Calculated properties

r²SCAN+U predicts that LiCaCrF6 (No. 163) (at T = 300 K) has a cutoff frequency for 50% of the phonon heat transport in 100 nm grains of 79 cm^-1 and a cutoff frequency for 90% of the phonon heat transport in 100 nm grains of 216 cm^-1.
r2SCAN gives SrAg6O4 (No. 52) (at T = 300 K) a cutoff frequency for 50% of the phonon heat transport in 100 nm grains of 29 cm^-1 and a cutoff frequency for 90% of the phonon heat transport in 100 nm grains of 135 cm^-1.
r²SCAN+rVV10 gives CrHf3Se8 (R-3m) (at 300 K) a cutoff frequency for 50% of the phonon heat transport in 100 nm grains of 38 cm^-1 and a cutoff frequency for 90% of the phonon heat transport in 100 nm grains of 79 cm^-1.
r2SCAN predicts that YRhO3 (Pnma) (at 600 K) has a cutoff frequency for 50% of the phonon heat transport in 100 nm grains of 96 cm^-1 and a cutoff frequency for 90% of the phonon heat transport in 100 nm grains of 426 cm^-1.